DFT results

Task: estimate the r2SCAN meta-GGA result for TiTa₁₄W (Cmmm, orthorhombic).
Answer: density of states at the Fermi energy 1.21 per eV per atom

Task: estimate the r2SCAN meta-GGA result for MgAu5In4 (P1).
Answer: density of states at the Fermi energy 0.31 per eV per atom